DFT results

clean Cu(111) surface, surface Cu atom (bonded to H and 9 Cu; 0.1 Å above the adsorbate-free surface's top heavy atom) beside intact adsorbed SiH(NMe2)3, coverage 1.14 × 10¹⁴ cm⁻²; r2SCAN ΔSCF on r2SCAN+rVV10 geometries (remark: its lab check passed, but had no case like this); Cu 2p3/2 core-level binding energy relative to EF (calibrated against one experimental peak): 932.78 eV; Cu 2p3/2 core-level shift with respect to the substrate line: -0.02 eV; initial-state component of the Cu 2p3/2 binding energy shift with respect to the substrate line: -0.02 eV; final-state contribution to the Cu 2p3/2 core-level shift relative to the substrate peak: 0.00 eV
S substituting for Sc at the coincidence interface of Al3Sc(111) with two sheets of graphene, solute density one per 0.87 nm², 3:16 coincidence cell, 30° rotation, graphene strained by 1.8% and 1.8%; RPBE+D4 (remark: the same calculation in r2SCAN missed its lab check; an idealized interface, with no sites tried inside the graphene); effect of solute on work of separation, per solute atom, Rice-Wang (positive = cohesion-enhancing, negative = embrittling), Al3Sc-side fracture surface carrying the solute: -0.04 eV
EtOH adsorbed on fluorinated α-Al2O3(0001), with 15.3 bridging F per nm², coverage 0.73 per nm², intact; RPA+rSE@PBEsol//r2SCAN+rVV10 (remark: not checked against measurements); adsorption energy, negative when adsorption is favourable: -0.25 eV
interstitial O at the coincidence interface of B20 CoSi(001) with Ti-terminated TiN(111), areal solute density 1/1.15 nm⁻², commensurate 6:15 surface cells, θ = 0°, ε(TiN) = 1.5%, -2.4%; RPBE (remark: the same calculation in r2SCAN missed its lab check; an idealized interface, with no sites tried inside the TiN; the interface was relaxed in a higher electronic state; the conductor would break within itself first); effect of solute on work of separation, per solute atom, Rice-Wang (positive = cohesion-enhancing, negative = embrittling), TiN-side fracture surface carrying the solute: -2.71 eV
HCN* → CH* + N* on Ru(0001) with 5.9 × 10¹⁴ N atoms/cm² present beforehand, supercell area of 1.02 nm²; optB88-vdW//rev-vdW-DF2 (remark: the same calculation in rev-vdW-DF2 missed its lab check on clean surfaces' barriers; the barrier may be too high, as the path starts above the reactants' lowest state; any barrier to entering the layer is left out); apparent activation barrier, referenced to the gas-phase reactant: 0.16 eV
pristine (100) surface of TiN, diethyl disulfide adsorbed, surface cell area 1.16 nm²; transition-state theory on rev-vdW-DF2//r2SCAN+rVV10 (remark: not checked against measurements); Arrhenius activation energy of molecular desorption at 250 °C: 0.84 eV; lg(k_des/s⁻¹), molecular desorption, T = 150 °C: 7.2; lg(k_des/s⁻¹), molecular desorption, T = 250 °C: 9.2; lg(k_des/s⁻¹), molecular desorption, T = 350 °C: 10.4; lg(k_des/s⁻¹), molecular desorption, T = 450 °C: 11.3
α-cristobalite SiO2(101) surface with 4.9 single silanols/nm², etch step (*CH2)SiF2(CH3) + HF(g) → *CH3 + SiF3(CH3)(g) (HF breaking the last Si-C back bond), cell area 1.63 nm²; r2SCAN+rVV10; ΔE_ZPE, adsorbed reactant to TS: -0.10 eV; zero-point energy correction to the TS energy with respect to the isolated reactants: -0.02 eV; ZPE correction to the reactant adsorption energy: 0.08 eV; ZPVE term in ΔEr (sep. reactants → sep. products): 0.08 eV
gas-phase reaction PMe2Ph → PMe2 + Ph; r2SCAN-D4//PBE0-D3(BJ) (remark: not checked against measurements); bond dissociation enthalpy at 298 K: 322.2 kJ mol⁻¹